First-principles data

| Crystal | Space group | Theory | Result |
|---|---|---|---|
| KNb3O6(TeO3)2 | Pbcm | DFT-r2SCAN | mean Bader basin volume (K) 20.2 Å³; mean Bader basin volume (Nb) 9.2 Å³; mean Bader basin volume (Te) 18.2 Å³; mean Bader basin volume (O) 14.8 Å³ |
| RbScP2S6 | Fdd2 | r2SCAN+rVV10 | mean Bader basin volume (Rb) 27.7 Å³; mean Bader basin volume (Sc) 10.3 Å³; mean Bader basin volume (P) 11.4 Å³; mean Bader basin volume (S) 33.5 Å³ |
| ScCu2 | I4/mmm | DFT-r2SCAN | mean Bader basin volume (Sc) 10.7 Å³; mean Bader basin volume (Cu) 16.9 Å³ |
| MgNb4Pt5 | P4/mmm | DFT-r2SCAN | mean Bader basin volume (Mg) 5.2 Å³; mean Bader basin volume (Nb) 13.2 Å³; mean Bader basin volume (Pt) 20.4 Å³ |